Calculated properties

When an isolated sheet of Ta3CrTe4Se4 is calculated with PBE (remark: not the ground state; doubtful: it includes the strain energy of another functional's geometry), the ΔE_mix vs. isostructural 2D Ta3CrSe8 and 2D Ta3CrTe8 is 9.895 meV/atom.
When a neutral As vacancy in hexagonal CaAuAs in #194 (24-atom simulation cell, with respect to the elemental phases) is calculated with PBE (remark: doubtful: it includes the strain energy of another functional's geometry), the formation energy is 2.0 eV.
When trigonal TaNbN in #157 is calculated with PBEsol, the E_f is -1.1 eV/atom.
When Te substituting for As (next to 3 Al and 1 Ga) in Ga2Al2PAs3 in P3m1 (16.7% Te) is calculated with r²SCAN+D3(BJ) (remark: doubtful: the moment doesn't fit the electron count, so bands are partly filled on this k-mesh), the total magnetic moment per cell is 0.684 μB and the highest spin moment of any atom is 0.157 μB.